DFT results

TlAsTe2 (space group R3m), (11-20) surface plane, 8.3 Å thick layer | DFT-HSE06 | calculated lowest direct bandgap: 1.456 eV
IrGe (space group Pnma), (110) surface, 7.5 Å film | HSE03 | E_vac − EF: 4.79 eV
TcF2Cl2 (space group Cmmm), neutral Tc-on-Cl antisite, 30-atom cell, from the pure elements | PET-OMat-S (machine-learned potential) (remark: doubtful: it includes the strain energy of another functional's geometry) | energy of formation: 3.45 eV
VSnS4 (space group Pmn2_1), 2D sheet, 2-layer slab | rVV10 (remark: doubtful: the cells may differ in a second way, such as a distortion that only some of them made, so their differences needn't come from the stated change) | E_vac − EF: 6.16 eV
Ti2PtNiAl2 (space group P-6m2) | DFT-PBEsol | atomic volume: 14.3 Å^3/atom
CsK2Br3 (space group P-3m1), neutral Vac_Cs, 24-atom supercell | DFT-HSE06 | calculated largest energy gap near the Fermi level: 5.025 eV | calculated HOMO-LUMO gap: 0.000 eV | total spin moment ms of the cell: 1 μB | maximum local spin moment: 0.142 μB
Hf4CuP (space group P4/mcc), (101) surface plane, 6.0 Å thick layer | DFT-HSE06 | mean density of states in a window of roughly ±0.2 eV centred on EF: 0.670 states/eV per atom
SnSi3C (space group R3m) | DFT-PBEsol (remark: without LO-TO splitting) | maximum zone-center phonon frequency (no LO-TO splitting): 729 1/cm
Zr2TaRh (space group P4/mmm) | optPBE-vdW | mean density of states in a window of roughly ±0.4 eV centred on EF: 0.925 states/eV per atom
Ba2IrAuGe (space group P4/nmm) | DFT-PBEsol | unit-cell edge length a: 4.345 Å | cell length c: 15.87 Å | ρ: 8.165 g cm⁻³ | average nearest-neighbor distance: 2.914 Å | minimum atomic pair distance r_min: 2.506 Å
Co4Pt4Ni (space group I4/mmm) | DFT-PBEsol | unit-cell edge length a: 7.923 Å | cell length c: 3.637 Å
WMoRuIr (space group Pmmm), neutral Vac_Ir, 32-atom supercell, referenced to the pure elements | DFT-r2SCAN | energy of formation: 3.78 eV